Calculations on a substitutional nitrogen impurity at the oxygen site paired with a substitutional nitrogen impurity at the oxygen site (N_{O}–N_{O}) in zircon (ZrSiO4) (charge +1, spin 1/2, about C1 symmetry, nucleus: Zr with 6 O at 2.06 to 2.42 Å and 2 N at 2.16 to 2.25 Å, 2.16 Å from the atom with the most spin) with HSE06 (remark: a lower, rearranged state exists; the isotropic part is numerically unsure by about 3 MHz; the isotropic part lacks core polarization) yield a ⁹¹Zr principal hyperfine coupling constant of smallest magnitude of 3.57 MHz, a ⁹¹Zr hyperfine interaction tensor eigenvalue of second-largest magnitude of 10.8 MHz and a ⁹¹Zr principal hyperfine coupling constant of largest magnitude of 11.6 MHz.

Calculations on F on O's site next to La on Zr's site in monoclinic ZrO2 (P21/c) (charge +1, spin 1/2, on the O site with 3 Zr at a mean 2.09 Å, about C1 symmetry, nucleus: Zr with 7 O at 2.03 to 2.32 Å, 3.95 Å from the atom with the most spin) with HSE06 (remark: a lower, rearranged state exists; the isotropic part is numerically unsure by about 3 MHz; the isotropic part lacks core polarization) yield a ⁹¹Zr principal hyperfine coupling constant of smallest magnitude of -2.54 MHz, a ⁹¹Zr hyperfine interaction tensor eigenvalue of second-largest magnitude of -2.62 MHz and a ⁹¹Zr principal hyperfine coupling constant of largest magnitude of -14.1 MHz.